First-principles data

lead carbodiimide [#62]
functional: rev-vdW-DF2
computed band gap: 1.60 eV

MgAg2Cu [Fm-3m], (110) surface, 4.4 Å film
functional: DFT-HSE06
computed band gap: 0.00 eV